DFT results

[MACE-MPA-0 (machine-learned potential)] In2AuSb (F-43m) (remark: without LO-TO splitting): highest-frequency Γ mode without LO–TO splitting = 90 cm^-1
[LDA] trigonal ZrTe2 (zirconium(IV) telluride) (P-3m1), -0.75% biaxial strain in the (0001) plane (remark: without LO-TO splitting): highest-frequency Γ mode without LO–TO splitting = 226 cm^-1